Mn4Pt2CuAg (C222), +3% biaxial strain in the (001) plane, other dimensions held; GGA-PBEsol; net spin moment 0.0 μ_B/atom
L12 Fe₃Ga (Pm-3m), all spins aligned parallel; PBEsol+SOC; net spin moment 1.7 μ_B/atom
Ta₃MnFe₂ (P4/mmm); AM05 (remark: doubtful); net spin moment 0.3 μ_B/atom
Cd₂CrAlO₅ (Ima2); r²SCAN; net spin moment 0.3 μ_B/atom